First-principles data

monoclinic HfO2 (P21/c), In on Hf's site next to interstitial Li, charge +1, spin 1/2, about C1 symmetry, nucleus: O with 3 Hf at 2.13 to 2.16 Å and 1 O at 2.33 Å, with the most spin / HSE06 / principal ¹⁷O hyperfine value (smallest in size) 23.6 MHz / principal ¹⁷O hyperfine value (middle in size) 24.6 MHz / principal ¹⁷O hyperfine value (largest in size) -209 MHz / core-polarization part of the isotropic ¹⁷O hyperfine coupling 66.4 MHz
monoclinic Ga<sub>2</sub>O<sub>3</sub>, complex of In replacing Ga and Ca replacing Ga, charge 0, spin 1/2, on the Ga site with 6 O at a mean 2.00 Å and the Ga site with 6 O at a mean 2.00 Å, about C1 symmetry, nucleus: O with 3 Ga at 1.86 to 1.95 Å, 2.76 Å from the atom with the most spin / HSE06 / principal ¹⁷O hyperfine value (smallest in size) -0.61 MHz / principal ¹⁷O hyperfine value (middle in size) -0.90 MHz / principal ¹⁷O hyperfine value (largest in size) -23.0 MHz / core-polarization part of the isotropic ¹⁷O hyperfine coupling 5.92 MHz
rutile TiO<sub>2</sub>, Pd replacing Ti, charge +2, spin 1, about Cs symmetry, nucleus: O with 1 Pd at 1.95 Å and 2 Ti at 1.95 to 1.97 Å, 2.97 Å from the atom with the most spin, mean of 2 alike / HSE06 (remark: a lower, rearranged state exists) / principal ¹⁷O hyperfine value (smallest in size) 1.21 MHz / principal ¹⁷O hyperfine value (middle in size) -2.89 MHz / principal ¹⁷O hyperfine value (largest in size) 5.96 MHz / core-polarization part of the isotropic ¹⁷O hyperfine coupling -0.34 MHz
monoclinic ZrO<sub>2</sub> (P2<sub>1</sub>/c), Ni replacing Zr, charge -1, spin 1/2, about C1 symmetry, nucleus: O with 3 Zr at 2.13 to 2.39 Å and 1 Ni at 2.19 Å, 2.19 Å from the atom with the most spin / HSE06 / principal ¹⁷O hyperfine value (smallest in size) -4.29 MHz / principal ¹⁷O hyperfine value (middle in size) -8.68 MHz / principal ¹⁷O hyperfine value (largest in size) -9.17 MHz / core-polarization part of the isotropic ¹⁷O hyperfine coupling -2.13 MHz
corundum (Al<sub>2</sub>O<sub>3</sub>), complex of Y replacing Al and N replacing O, charge 0, spin 1/2, about C1 symmetry, nucleus: O with 3 Al at 1.81 to 1.96 Å and 1 Y at 2.06 Å, 4.22 Å from the atom with the most spin / HSE06 / principal ¹⁷O hyperfine value (smallest in size) -1.58 MHz / principal ¹⁷O hyperfine value (middle in size) -1.66 MHz / principal ¹⁷O hyperfine value (largest in size) -9.02 MHz / core-polarization part of the isotropic ¹⁷O hyperfine coupling 1.97 MHz